Calculated properties

crystal	system	theory	remark	ΔBE(Hf 4f7/2) vs. the substrate peak [eV]	ΔBE_initial(Hf 4f7/2) vs. substrate peak [eV]	screening component of the substrate-referenced hafnium 4f7/2 binding-energy shift [eV]
clean monoclinic HfO₂(1̄11) surface	surface Hf atom (bonded to 6 O, and to Cl of the adsorbate; 1.4 Å below the adsorbate-free surface's top heavy atom; one of 4 alike) beside intact adsorbed ZrCl4, surface coverage 0.76 nm⁻²	r²SCAN ΔSCF on r²SCAN+rVV10 geometries	its lab check passed, but had no case like this; partly dissociated, with a bond stretched by over 18%; less sure for a transition metal in a compound	0.04	0.01	0.03